Simulation summary

With r2SCAN+rVV10 with HSE06 band edges, we obtain for H in an interstitial position in zirconium tin fluoride ZrSnF6 (P2/c, monoclinic) (growth conditions giving the lowest defect formation energy) (remark: further charges may be stable) a ΔHf (EF = E_VBM + Eg/2) of 1.46 eV.

Calculations on the (2 0 -1) facet of manganese arsenide Mn4As3 (C2/m, monoclinic) (terminated by half a plane of Mn, with Mn and As beneath) with r2SCAN meta-GGA yield an E_vac − EF of 4.1 eV.